First-principles data

* CdHfSi₂O₇ [C2], ε_biax = -2.4% in the (100) plane: PBEsol (remark: doubtful) energy relative to the unstrained cell 9.657 meV/atom